DFT results

gas-phase formation of Ti(SiCl₃)Br₃ and SiBrCl₃ from TiBr₄ and Si₂Cl₆ by silylation by transition-state theory with Eckart tunneling on PW6B95-D3(BJ)//ωB97X-D3(BJ) (remark: not checked against measurements) -> log10 of the rate constant in cm³ molecule⁻¹ s⁻¹ (100 °C, high-pressure limit) -42.5, log10 of the rate constant in cm³ molecule⁻¹ s⁻¹ (200 °C, high-pressure limit) -36.8, log10 of the rate constant in cm³ molecule⁻¹ s⁻¹ (300 °C, high-pressure limit) -33.0, log10 of the rate constant in cm³ molecule⁻¹ s⁻¹ (400 °C, high-pressure limit) -30.3
addition reaction MoO₂F₂ + HI → MoO(OH)F₂I in the gas phase by transition-state theory with Eckart tunneling on CCSD(T)//ωB97X-D3(BJ) (remark: not checked against measurements; may be far slower at low pressure; its basis overbinds saddles with such heavy atoms, so the barrier is probably too low) -> log10 of the rate constant in cm³ molecule⁻¹ s⁻¹ (100 °C, high-pressure limit) -21.8, log10 of the rate constant in cm³ molecule⁻¹ s⁻¹ (200 °C, high-pressure limit) -20.0, log10 of the rate constant in cm³ molecule⁻¹ s⁻¹ (300 °C, high-pressure limit) -18.9, log10 of the rate constant in cm³ molecule⁻¹ s⁻¹ (400 °C, high-pressure limit) -18.0
gas-phase reaction of PtCl₂(CO) with NH₃ giving the oxidative-addition product PtH(NH₂)Cl₂(CO) by transition-state theory with Eckart tunneling on PBE0-D3(BJ)//ωB97X-D3(BJ) (remark: the same calculation in ωB97M-V missed its lab check on rates; may be far slower at low pressure; the pair may be trapped as a complex) -> log10 of the rate constant in cm³ molecule⁻¹ s⁻¹ (100 °C, high-pressure limit) -20.1, log10 of the rate constant in cm³ molecule⁻¹ s⁻¹ (200 °C, high-pressure limit) -18.7, log10 of the rate constant in cm³ molecule⁻¹ s⁻¹ (300 °C, high-pressure limit) -17.8, log10 of the rate constant in cm³ molecule⁻¹ s⁻¹ (400 °C, high-pressure limit) -17.1
the gas-phase reaction Al(CH3)3 + cyclo[OSiH2OSiH2] → Al(OSiH2OSiH2CH3)(CH3)2, second reactant: a molecular model of a siloxane ring of two Si; surface modeled: silica by transition-state theory with Eckart tunneling on ωB97M-V//ωB97X-D3(BJ) (remark: not checked against measurements; overstated, as the saddle lies below the reactants) -> log10 of the rate constant in cm³ molecule⁻¹ s⁻¹ (100 °C, high-pressure limit) -9.5, log10 of the rate constant in cm³ molecule⁻¹ s⁻¹ (200 °C, high-pressure limit) -9.6, log10 of the rate constant in cm³ molecule⁻¹ s⁻¹ (300 °C, high-pressure limit) -10.1, log10 of the rate constant in cm³ molecule⁻¹ s⁻¹ (400 °C, high-pressure limit) -10.6